| Formula | Space group | Functional | Remark | Result | experiment |
|---|---|---|---|---|---|
| SnSi2 | Imm2 | r²SCAN | without LO-TO splitting | highest optical phonon frequency at Γ 469 cm^-1 | - |
| Ni6In5Sn | R32 | AM05 | - | electronic DOS in a window of about ±0.4 eV centered on the Fermi energy 0.546 states/eV per atom | - |
| MoVC | P2₁/m | GAM | - | calculated bandgap 0.0 eV | MoVC (hexagonal): band gap = 0 eV (a metal, no gap) |
| Ba₄SrO₅ | I4/m | rigid-ion Morse (force field) | - | bulk modulus 60 GPa | - |